Simulation summary

| compound | symmetry | case | theory | result |
|---|---|---|---|---|
| cubic titanium carbide | Fm$\bar{3}$m | substitutional Nb on the Ti site | r²SCAN | QTAIM atomic charge q(Nb) 1.94 e; Nb magnetic moment 0 μB; Ω$_{rel}$ 2.4 Å³; closest Nb-C contact 2.18 Å |
| one Nb adatom on unsupported monolayer 1H-MoS$_{2}$ with both S sites of one vertical column occupied by O | - | adsorbed state, relaxed | r²SCAN+rVV10 | electrons lost by Nb according to Bader charge analysis 1.37 e; local magnetic moment on the Nb atom from Hirshfeld partitioning 1.30 μB; net spin magnetization 1 μB; shortest niobium–oxygen distance 1.85 Å; shortest niobium–sulfur distance 2.45 Å; shortest niobium–molybdenum distance 2.59 Å |